Compound	System	Method	Remark	¹⁷O quadrupole coupling constant (C_Q) [MHz]	Electric-field-gradient (EFG) asymmetry η
a-InGaZnO₄ obtained at a quenching rate of 3 K ps⁻¹	O atom (bonded to 2 In and 1 Zn; 2.41 Å from the defect) at an O vacancy holding two H (charge +2; as one H on metal and a hydroxyl; the missing O was bonded to 2 In, 1 Ga and 1 Zn; nearest metals Ga at 1.9 Å, Zn at 2.1 Å, In at 2.3 Å, In at 2.5 Å and Zn at 3.3 Å)	r2SCAN	such values missed their lab check; a learned potential made the glass	6.34	0.41